Computed values

CH3CH2O adsorbed on Mo(110) precovered with 10.7 F per nm², 1.12 nm² cell / optB88-vdW//rev-vdW-DF2 (remark: the same calculation in rev-vdW-DF2 missed its lab check on clean surfaces; the layer has a lower arrangement that the search missed) / E$_{f}$ [CH$_{4}$(g)/H$_{2}$O(g)/H$_{2}$(g) reference] -0.25 eV / weakening of adsorption relative to the clean surface (positive if weaker) 0.02 eV
amorphous indium gallium oxide (In:Ga = 1:1 in atomic ratio) with interstitial fluorine, site where it relaxes to a fluoride ion in charge state -1, F coordinated to two In atoms at 2.16 and 2.18 Å, E$_{F}$ at the CBM, relative to ½F$_{2}$ / hybrid DFT (HSE06) (remark: a learned potential made the glass; not checked against measurements; one site in one model; includes a lasting rearrangement of the glass) / formation energy in charge state -1 -3.15 eV
single water molecule incorporated molecularly or as two hydroxyl groups in melt-quenched amorphous InGaZnO$_{4}$ (270 K/ps), at a site beside a void where it rests at charge 0 as two hydroxyls, with O bonded to Zn at 2.00 Å, Zn at 2.06 Å, Ga at 2.11 Å, and O bonded to Zn at 2.06 Å, In at 2.11 Å, Fermi level at the conduction band minimum, against water vapour / HSE06 (relaxed in HSE06) (remark: a learned potential made the glass; not checked against measurements, and a related check on crystals missed; without dispersion; one site in one model) / formation energy in charge state 0 -1.13 eV
Ru adatom on Si/Ru(0001) at a precoverage of 15.7 Si per nm², 1.02 nm² surface supercell / optB88-vdW//rev-vdW-DF2 (remark: the same calculation in rev-vdW-DF2 missed its lab check on clean surfaces; the layer is metastable) / formation energy with solid elemental Ru as reference 0.39 eV / weakening of adsorption relative to the clean surface (positive if weaker) -0.87 eV
SiHI adsorbed on Si-terminated IrSi(011) (axes b < a < c) / optB88-vdW//rev-vdW-DF2 (remark: the same calculation in rev-vdW-DF2 missed its lab check) / E$_{f}$ [SiH$_{4}$(g)/HI(g)/H$_{2}$(g) reference] -2.38 eV
cyclo-CH$_{2}$CH$_{2}$CH$_{2}$CH$_{2}$CH$_{2}$CH adsorption structure on Ir(111) / RPBE//rev-vdW-DF2 (remark: the same calculation in rev-vdW-DF2 missed its lab check) / formation energy referenced to gas-phase CH$_{4}$ and H$_{2}$ 5.80 eV
O_i defect in amorphous In-Ga-Zn oxide, cation ratio In:Ga:Zn = 2:1:3, at a site where it rests at charge 0 as a peroxide ion, with O bonded to In at 2.09 Å, In at 2.19 Å, and O bonded to In at 2.20 Å, Zn at 2.24 Å, Fermi level at the conduction band minimum, against ½O2 / HISS (remark: a learned potential made the glass; not checked against measurements, and a related check on crystals missed; a single hole may be bound too weakly; one site in one model) / formation energy in charge state -1 -0.39 eV
Mo(N(CH$_{3}$)$_{2}$) adsorbed at the (110) face of Mo$_{3}$Si with Si termination / r2SCAN+rVV10//rev-vdW-DF2 (remark: the same calculation in rev-vdW-DF2 missed its lab check) / formation energy taking Mo(s), CH$_{4}$(g), NH$_{3}$(g) and H$_{2}$(g) as the reference states 1.96 eV